DFT results

[B3LYP-D4/C-PCM with no outer waters] aqueous [Pt(C3H2O4)(OH)(H2O)]⁻, square planar, singlet, ligand bound by 2 carboxyl O; ligand, in any protonation state: malonate: min. Pt–O bond length (ligand carboxyl O) = 2.004 Å, d_max(Pt–O_carboxyl) = 2.050 Å, platinum–hydroxide bond length = 2.001 Å, platinum–water bond length = 2.082 Å